La2Cu3Ga4Sn in P-4m2 by r²SCAN -> volume-specific absorption cross-section σ_abs/V of a small sphere in H₂O (400–700 nm) 14 μm²/μm³, volume-specific absorption cross-section σ_abs/V of a small sphere in H₂O (700–1350 nm) 5.9 μm²/μm³
TiCrB4 in Immm by r²SCAN -> volume-specific absorption cross-section σ_abs/V of a small sphere in H₂O (400–700 nm) 16 μm²/μm³, volume-specific absorption cross-section σ_abs/V of a small sphere in H₂O (700–1350 nm) 4.2 μm²/μm³
Ni2AuGa2 in P4/mbm by r²SCAN -> volume-specific absorption cross-section σ_abs/V of a small sphere in H₂O (400–700 nm) 14 μm²/μm³, volume-specific absorption cross-section σ_abs/V of a small sphere in H₂O (700–1350 nm) 7.3 μm²/μm³
Mg14CuSn in P-6m2 by r²SCAN -> volume-specific absorption cross-section σ_abs/V of a small sphere in H₂O (400–700 nm) 6.2 μm²/μm³, volume-specific absorption cross-section σ_abs/V of a small sphere in H₂O (700–1350 nm) 1.6 μm²/μm³
TiPd12Sb3 in P4/mmm by r²SCAN -> volume-specific absorption cross-section σ_abs/V of a small sphere in H₂O (400–700 nm) 13 μm²/μm³, volume-specific absorption cross-section σ_abs/V of a small sphere in H₂O (700–1350 nm) 3.9 μm²/μm³
UPd5Al2 in I4/mmm by r²SCAN -> volume-specific absorption cross-section σ_abs/V of a small sphere in H₂O (400–700 nm) 13 μm²/μm³, volume-specific absorption cross-section σ_abs/V of a small sphere in H₂O (700–1350 nm) 6.0 μm²/μm³
BaSr5In6 in Cmmm by r²SCAN -> volume-specific absorption cross-section σ_abs/V of a small sphere in H₂O (400–700 nm) 28 μm²/μm³, volume-specific absorption cross-section σ_abs/V of a small sphere in H₂O (700–1350 nm) 6.9 μm²/μm³
Pd4PtCu7 in P-3m1 by r²SCAN -> volume-specific absorption cross-section σ_abs/V of a small sphere in H₂O (400–700 nm) 20 μm²/μm³, volume-specific absorption cross-section σ_abs/V of a small sphere in H₂O (700–1350 nm) 3.6 μm²/μm³